Ta3Co3Ge2Si (space group P-6) by MACE-MPA-0 (machine-learned potential) -> bulk modulus K 216 GPa
Sn4C3Ge (space group P-4m2) by DFT-r2SCAN -> bulk modulus K 104 GPa
Cu2MgSi2O6 (space group R-3) by PBE+D4 (remark: doubtful: it includes the strain energy of another functional's geometry) -> ΔE_f -1.8 eV/atom
Sn3SiS8 (space group P-3m1) by PBE+D3(BJ) -> ΔE_f -0.5 eV/atom
Ta2W3 (space group Fmmm) by DFT-PBEsol -> maximum first-shell Ta–neighbour separation r_max 3.298 Å
1T-HfS2 (space group P-3m1), -2% biaxial strain in the (0001) plane by GW (G0W0 from PBE) -> theoretical E_g^dir 2.699 eV
AlGa2N3 (space group Cm) by DFT-PBEsol -> total-energy difference E − E(ordered Cc) 1.663 meV atom⁻¹
LiScVS4 (space group P2/m) by DFT-PBEsol -> ΔE_f -1.3 eV/atom
Te3MoO12 (space group R-3), (0001) biaxial strain, ε = +1% by HSE06@PBE -> theoretical E_g 3.1 eV
Ba2Bi2O5 (space group P2_1/c), (001) biaxial strain, ε = +2.4% by BLYP -> theoretical E_g^dir 2.045 eV
Sr2HfSnO6 (space group I4/m), uniaxial [110] strain of -1% by DFT-PBE -> length of lattice vector c 8.325 Å, volumetric mass density 6.871 g cm⁻³, avg. NN distance r_NN 2.183 Å, shortest Sr nearest-neighbour distance 2.629 Å, maximum first-shell Sr–neighbour separation r_max 2.873 Å, mean lateral strain ε_lat 0.209 %
Li5TaO5 (space group C2/m), -0.8% uniaxial strain along [100] by rSCAN -> average electron effective mass 0.96 m_e